Calculated properties

rev-vdW-DF2//r2SCAN+rVV10 predicts that the reaction O-H* + InMe3 → O-InMe2* + CH4 (first ligand exchange) on hydroxylated monoclinic HfO2(001), with 7.6 bridging OH per nm² (lateral cell size 1.06 nm²) (remark: r2SCAN+rVV10 missed its lab check on barriers) has an activation barrier (from the adsorbed state) of 0.49 eV, a transition-state energy (relative to the separated reactants) of -0.47 eV, a reverse barrier (from the adsorbed products) of 1.67 eV and an overall barrier (largest rise from any state to a later one, desorption included) of 0.49 eV.
ωB97M-V//r2SCAN+rVV10 with a CCSD(T) cluster correction predicts that the etch step (*O)SiF3 + HF(g) + NH3(g) → *OH + NH3(g) + SiF4(g) (HF breaking the last Si-O back bond, with NH3 as the proton's relay; once the site has reacted with 2 HF) on amorphous SiO2 (4.1 OH/nm²) (bonded neighbors of one Si in the initial state: F (1.56 Å), F (1.57 Å), F (1.57 Å), O (1.60 Å), lateral cell area 1.45 nm²) (remark: r2SCAN+rVV10 missed its lab check on barriers; one patch of a glass that a learned potential made; one site of one small amorphous model; the surface is metastable, as it has a lower form) has an activation barrier (from an intermediate) of 0.58 eV, a transition-state energy (relative to the separated reactants) of -0.77 eV, a reverse barrier (from an intermediate) of 0.56 eV and an overall barrier (largest rise from any state to a later one, desorption included) of 1.19 eV.
HSE06-D3(BJ)//r2SCAN+rVV10 with a ωB97M-V cluster correction predicts that the etch step (*Si)Si(OH)3 + H2O(g) → *SiH + Si(OH)4(g) (H2O breaking the last Si-Si back bond; once the site has reacted with 2 H2O) on H-terminated Si(111) (one H per surface Si atom) (1.15 nm² slab model) (remark: r2SCAN+rVV10 missed its lab check on barriers) has an activation barrier (from the adsorbed state) of 1.40 eV and a transition-state energy (relative to the separated reactants) of 0.94 eV.
rev-vdW-DF2//r2SCAN+rVV10 predicts that the reaction aniline → C6H6N* + H* (by C-H scission, on the surface's metal atoms) on (2×2) oxygen-covered Ru(0001) surface (¼ ML in threefold hcp sites) (slab cell with a surface area of 1.01 nm²) (remark: r2SCAN+rVV10 missed its lab check on barriers) has an activation barrier (from the adsorbed state) of 1.07 eV and a transition-state energy (relative to the separated reactants) of -0.47 eV.
ωB97M-V//r2SCAN+rVV10 gives the reaction O-H* + Si3H8 → O-SiH(SiH3)2* + H2 on amorphous Al2O3 with 7.2 OH per nm² (1.11 nm² cell) (remark: r2SCAN+rVV10 missed its lab check on barriers; a higher saddle may lie on the way; includes a surface proton's move; one patch of a glass that a learned potential made; other bonds change too; the slab has a lower form) an activation barrier (from the adsorbed state) of 1.24 eV.
r2SCAN+rVV10 predicts that the reaction N-H* + SiH3(NMe2) → N-SiH3* + HNMe2 (first ligand exchange) on (0001) face of β-Si3N4 bearing 6.0 NH2 and 6.0 NH per 100 Å² (lateral cell size 1.50 nm²) (remark: this method missed its lab check on barriers) has an activation barrier (from the adsorbed state) of 1.13 eV, a transition-state energy (relative to the separated reactants) of 0.74 eV, a reverse barrier (from the adsorbed products) of 1.35 eV and an overall barrier (largest rise from any state to a later one, desorption included) of 1.13 eV.
r2SCAN+rVV10 gives the reaction SiH2Cl2(g) → SiHCl2* + H* (dissociative adsorption) at the two atoms of one dimer (bare Ge and bare Ge) on unpassivated, adsorbate-free Si(001) surface, 2×1 (lateral cell area of 2.36 nm²) (remark: this method missed its lab check on barriers) an activation barrier (from the adsorbed state) of 0.52 eV, a transition-state energy (relative to the separated reactants) of 0.06 eV, a reverse barrier of 1.81 eV and an overall barrier (largest rise from any state to a later one) of 0.52 eV.
rev-vdW-DF2//r2SCAN+rVV10 predicts that the reaction MoO2Cl2 → MoOCl2* + O* on Co(0001) (clean surface) (slab cell with a surface area of 0.84 nm²) (remark: r2SCAN+rVV10 missed its lab check on barriers) has an activation barrier (from the adsorbed state) of 0.76 eV and a transition-state energy (relative to the separated reactants) of -1.46 eV.
HSE06-D3(BJ)//r2SCAN+rVV10 gives the reaction C6H11* + H2O → C6H12O + H* at a full inhibitor layer of 3-hexyne (bound by hexyne + H* → C6H11*; 2.8 per nm²) on Cu2O(100) with 5.6 bridging OH per nm² (a model of copper's native oxide) (1.43 nm² cell) (remark: r2SCAN+rVV10 missed its lab check on layers' densities and losses; a higher saddle may lie on the way) an activation barrier (from the adsorbed state) of 2.38 eV and a transition-state energy (relative to the separated reactants) of 1.89 eV.
RPBE//r2SCAN+rVV10 gives the reaction B(CH3)3(g) → B(CH3)2* + CH3* (dissociative adsorption; B(CH3)2 goes to the C atom and CH3 to the Si atom) at two bonded surface atoms (bare Si and bare C) on otherwise H-passivated 4H-SiC(11-20) (lateral cell area of 1.07 nm²) (remark: r2SCAN+rVV10 missed its lab check on barriers) an activation barrier (from the adsorbed state) of 0.70 eV, a transition-state energy (relative to the separated reactants) of 0.94 eV, a reverse barrier of 1.54 eV and an overall barrier (largest rise from any state to a later one) of 0.94 eV.
HSE06-D3(BJ)//r2SCAN+rVV10 gives the reaction SiHCl3(g) → SiHCl2* + Cl* (dissociative adsorption) at the two atoms of one dimer (bare Si and bare Si) on Si(001)-(2×1) with H on the surrounding sites and one subsurface P atom right under the reaction site (lateral cell area of 2.36 nm²) (remark: r2SCAN+rVV10 missed its lab check on barriers) an activation barrier (from the adsorbed state) of 0.27 eV, a transition-state energy (relative to the separated reactants) of -0.30 eV and an overall barrier (largest rise from any state to a later one) of 0.27 eV.
HSE06-D3(BJ)//r2SCAN+rVV10 with a ωB97M-V cluster correction predicts that the reaction Sb(CH3)3(g) → Sb(CH3)2* + CH3* (dissociative adsorption) at two bonded surface atoms (bare Ge and bare Ge) on Ge(110) with H termination away from the reaction site (lateral cell area of 1.36 nm²) (remark: r2SCAN+rVV10 missed its lab check on barriers; a higher saddle may lie on the way) has an activation barrier (from the adsorbed state) of 1.66 eV, a transition-state energy (relative to the separated reactants) of 0.35 eV and a reverse barrier of 2.72 eV.
RPBE//r2SCAN+rVV10 predicts that the ligand transfer O* + SOCl2 → O-SOCl* + Cl*, which hands Cl to a top Zr atom (originally bonded to 6 O) on clean (-111)-oriented slab of monoclinic ZrO2 (A = 1.33 nm² per surface cell) (remark: not checked against measurements; the ligand ends on another atom) has an activation barrier (from the adsorbed state) of 0.10 eV, a transition-state energy (relative to the separated reactants) of 0.28 eV, a reverse barrier of 1.50 eV and an overall barrier (largest rise from any state to a later one) of 0.28 eV.
RPBE//r2SCAN+rVV10 predicts that the reaction CH3* + H* → CH2* + H2(g) (elimination from an adsorbed fragment; the group's H leaves with the other site's H) at two bonded surface atoms (Ga-CH3 and N-H) on otherwise bare GaN(10-10) (lateral cell area of 1.32 nm²) (remark: not checked against measurements) has an activation barrier of 4.38 eV.
optB88-vdW//r2SCAN+rVV10 gives the reaction MoF5* + H2 → MoHF4* + HF on amorphous Ta2O5 with 4.7 OH per nm² plus the O-MoF5* groups left by O-H* + MoF6 → O-MoF5* + HF (slab cell with a surface area of 1.27 nm²) (remark: not checked against measurements; a lower path may exist; one patch of a glass that a learned potential made; the precursor's own reaction is doubtful; the slab has a lower form) an activation barrier (from the adsorbed state) of 1.50 eV and a transition-state energy (relative to the separated reactants) of 1.41 eV.
rev-vdW-DF2//r2SCAN+rVV10 gives the reaction CH3S* → CH3* + S* at a full inhibitor layer of methanethiol (bound by MeSH → CH3S* + ½ H2; 8.1 per nm²) on bare W(110) (1.48 nm² cell) (remark: r2SCAN+rVV10 missed its lab check on layers' densities and losses; a higher saddle may lie on the way; other bonds change too) an activation barrier of 0.83 eV.
RPBE//r2SCAN+rVV10 predicts that the reaction C4H10N* → C4H9* + HN* at a full inhibitor layer of butylamine (bound by BuNH2 → C4H10N* + ½ H2; 5.9 per nm²) on Mo(110) (clean surface) (slab cell with a surface area of 1.54 nm²) (remark: r2SCAN+rVV10 missed its lab check on layers' densities and losses) has an activation barrier of 1.36 eV.
r2SCAN+rVV10 gives the reaction [C4H9O3P]H* + RuCp2 → [C4H9O3P]Ru(C5H5)* + CpH (RuCp2 = bis(cyclopentadienyl)ruthenium) at a full inhibitor layer of butylphosphonic acid (bound by BuPO3H2 → PC4H10O3* + ½ H2; 5.6 per nm²) on clean TiN(100) (slab cell with a surface area of 1.78 nm²) (remark: not checked against measurements; from a constrained structure, not a true saddle; its electronic state is in doubt) an activation barrier (from the adsorbed state) of 9.10 eV.
PBE0-D3(BJ) on r2SCAN+rVV10 geometries gives the reaction Si-N + HCl → Si-Cl + H-N of one molecule with one Si-N bond in amorphous SiOCN with 11% H (modelled as Si40O40N18C10H14) (at the bond with the lowest transition state found) (remark: barely checked against measurements; the glass is a bond-switching model; probably about 0.2 eV too low, to judge by coupled cluster on molecules; the attacked bond doesn't fully break) an activation barrier (from the molecule's lowest state beside the bond) of 0.08 eV.
r2SCAN+rVV10 predicts that the reaction Ru(EtCp)* + H2 → RuH(EtCp)* + H* (with that H on an atom that held the fragment) on amorphous TiO2 surface with 4.1 OH groups per nm² after bis(ethylcyclopentadienyl)ruthenium reacts with O-H* to form O-Ru(EtCp)* and release ethylcyclopentadiene (slab cell with a surface area of 1.46 nm²) (remark: not checked against measurements; includes a rearrangement of the surface; one patch of a glass that a learned potential made; the adsorbed molecule has a nearly broken bond) has an activation barrier (from the adsorbed state) of 0.64 eV.